{"compound": "amorphous InGaZnO4 quenched at 3 K/ps", "system": "Ga atom (bonded to 4 O; to 5 O without the defect; 2.44 Å from the defect) at an O vacancy (charge +2; the missing O was bonded to 1 In and 2 Ga; nearest metals Ga at 2.4 Å, Zn at 2.7 Å, Ga at 2.7 Å, In at 2.8 Å and Zn at 2.8 Å)", "method": "HSE06 on r2SCAN geometries", "remark": "such values missed their lab check; a learned potential made the glass; the sign means little, as η is near 1", "⁷¹Ga C_Q [MHz]": -14.7}